Computed values

Compound	Space group	Case	Method	Remark	Result
trigonal Hf₂N	P3̄m1, no. 164	(101̄0) slab, 8.3-Å-thick slab	HSE	-	E_vac − E_F 3.57 eV
Mg2Zn3S4Se	Cm	neutral Zn vacancy (next to 3 S and 1 Se), 30-atom cell	optB88-vdW	doubtful: the moment doesn't fit the electron count, so bands are partly filled on this k-mesh	net spin magnetisation per cell 1.44 Bohr magnetons; largest local magnetic moment (spin contribution) 0.288 Bohr magnetons
cubic CuInSn	F4̄3m, no. 216	-	PET-OMAD-S (machine-learned potential)	-	Voigt–Reuss–Hill shear modulus 18.57 GPa; VRH Young's modulus 50.86 GPa; elastic tensor component C11 98.50 GPa; elastic tensor component C12 48.37 GPa; elastic tensor component C44 15.16 GPa; VRH Poisson's ratio 0.370
tetragonal AuCa₂Ga₄Pd₃	P4̄m2, no. 115	neutral Au_{Ca} center, periodic cell with 30 atoms	r²SCAN	-	electronic DOS in a window of about ±0.4 eV centered on the Fermi energy 0.450 states/eV per atom
monoclinic Ca₄S₅Sr	C2/m, no. 12	(010) slab, 8.1-Å-thick slab	HSE	-	ionisation energy 5.04 eV
tetragonal CrPd₃Ti₄	P4/mmm, no. 123	neutral V_{Cr} center, periodic cell with 32 atoms	r²SCAN	-	average nearest-neighbor outward relaxation at the defect site -0.044 Å; maximum host-atom displacement Δr_max 0.189 Å
orthorhombic NbPdSi	Pnma, no. 62	(010) slab, 5.6-Å-thick slab	HSE12s	doubtful: it includes the strain energy of another functional's geometry	surface energy γ 2.52 J m-2
hexagonal IrSb₂Sc₆	P6̄2m, no. 189	(101̄0) slab, 13.2-Å-thick slab	GGA-PBEsol	-	E_vac − E_F 3.31 eV
In7AlSb8	P1	Pb substituting for In (site 7 of 7), 1 in 14	HSE	doubtful	energy of substitution 1.19 eV
monoclinic Br₂I₄Rb₂Tc	C2/m, no. 12	(110) slab, 12.3-Å-thick slab	r²SCAN	-	mean distance to the closest neighbouring atom 2.839 Å; z_max − z_min of the slab's atomic positions 9.764 Å; minimum distance between any two atoms 2.485 Å
beta-BH₄Na	P4₂/nmc, no. 137	(001) slab, 11.6-Å-thick slab	TPSS	-	ionisation energy 7.07 eV
HfTi6Sn4	R-3m	(10-11) surface, 4.8 Å film	HISS	-	electronic DOS in a window of about ±0.2 eV centered on the Fermi energy 0.401 states/eV per atom
tetragonal Nb₃Ni₄Ta	I4mm, no. 107	-	GGA-PBEsol	-	V/N 14.1 A^3/atom
tetragonal Fe₂ScV	P4/mmm, no. 123	(110) slab, 6.2-Å-thick slab	GGA-PBEsol	doubtful	surface energy γ 2.29 J m-2
rhombohedral C₅Ti₂WZr₂	R3̄m, no. 166	P_{C} center (next to 6 Ti), 1 of 20 replaced	OFR2	doubtful: it includes the strain energy of another functional's geometry	energy of substitution 0.50 eV
orthorhombic BaH₄Mg	Cmcm, no. 63	(110) slab, 11.8-Å-thick slab	GGA-PBEsol	-	EA 1.20 eV
hexagonal CoMg₁₅	P6̄m2, no. 187	Zn_{Mg} center (site 5 of 5), 1 of 45 replaced	GGA-PBEsol	-	energy of substitution -0.04 eV
ScCoCuSn	F-43m	Fe substituting for Cu, 1 in 8	PET-OMat-S (machine-learned potential)	-	energy of substitution 0.04 eV
orthorhombic Al₃PtY₄	Pmm2, no. 25	neutral V_{Pt} center, periodic cell with 32 atoms	HSE	-	electronic DOS in a window of about ±0.4 eV centered on the Fermi energy 0.638 states/eV per atom
GaAl2PSb2	Cm	(010) surface, 6.3 Å film	r²SCAN	-	ionisation energy 5.28 eV
tetragonal MgO₄S	I4₁/amd, no. 141	(110) slab, 7.0-Å-thick slab	r2SCAN+rVV10	-	calculated E_g 5.84 eV
monoclinic SSb₂SeTe	C2/m, no. 12	2D slab, 1-layer	rVV10	-	calculated E_g 0.50 eV
trigonal Ba₃Fe₂O₉Ru	P3̄m1, no. 164	-	HSE	doubtful: it includes the strain energy of another functional's geometry	heat of formation -2.00 eV atom⁻¹
cubic W	Im3̄m, no. 229	Na_{W} center, 1 of 32 replaced	r²SCAN	-	cell parameter a 3.170 Å; average distance from the dopant site to its 8 nearest neighbors 2.784 Å; change in average atomic volume 0.193 %
cubic AuCa₂Pd	Fm3̄m, no. 225	(110) slab, 10.0-Å-thick slab	HSE	-	E_vac − E_F 2.79 eV
δ-Pd2Al3	P-3m1	-	HISS	-	electronic DOS in a window of about ±0.4 eV centered on the Fermi energy 0.198 states/eV per atom
rhombohedral AsSn₂Te	R3̄m, no. 166	-	rMS-RPBEl	-	electronic DOS in a window of about ±0.4 eV centered on the Fermi energy 0.461 states/eV per atom
tetragonal Hg₃Se₄Sn	I4̄2m, no. 121	-	GGA-PBEsol	without LO-TO splitting	top zone-centre optical mode 159 1/cm
Ti5In	Amm2	-	r2SCAN+D3(BJ)	-	electronic DOS in a window of about ±0.2 eV centered on the Fermi energy 1.079 states/eV per atom
monoclinic GaIn₄PSb₄	Cm, no. 8	(010) slab, 6.7-Å-thick slab	PET-OMat-S+D3(BJ) (machine-learned potential)	-	surface energy γ 0.59 J m-2
tetragonal CrPt₃Si₄Y₂	P4̄m2, no. 115	-	r²SCAN	-	electronic DOS in a window of about ±0.4 eV centered on the Fermi energy 0.343 states/eV per atom; spin polarisation in the vicinity of the Fermi level -1.34 %; largest local magnetic moment (spin contribution) 2.872 Bohr magnetons
hexagonal Al₂NiPtTi₂	P6̄m2, no. 187	(112̄0) slab, 6.5-Å-thick slab	r²SCAN	-	E_vac − E_F 4.75 eV